First-principles data

a parallel bilayer of WS2 on MoS2 in AbA CaC stacking (sites lettered from the bottom, anions in capitals, strained to a common lattice, doped by two symmetric gates, carriers at 300 K, atoms held fixed) was studied in rev-vdW-DF2 (remark: not checked against measurements), where its share of the carriers on layer 1 from the bottom with 0.3×10¹³ electrons per cm² equals 0.93, its share of the carriers on layer 2 from the bottom with 0.3×10¹³ electrons per cm² equals 0.07, its share of the carriers on layer 1 from the bottom with 1×10¹³ electrons per cm² equals 0.86, its share of the carriers on layer 2 from the bottom with 1×10¹³ electrons per cm² equals 0.14, its share of the carriers on layer 1 from the bottom with 3×10¹³ electrons per cm² equals 0.73 and its share of the carriers on layer 2 from the bottom with 3×10¹³ electrons per cm² equals 0.27.